Crystal	Space group	Theory	Result
InGaS2	P63mc	PBEsol+D3(BJ)	CBM effective mass 0.16 m_e
FeCu4S4	I-42m	HSE06	electronic density of states near the Fermi level (within about 0.4 eV) 0.250 states/eV per atom; near-EF spin polarization 75.12 %; maximum local spin moment 3.530 μ_B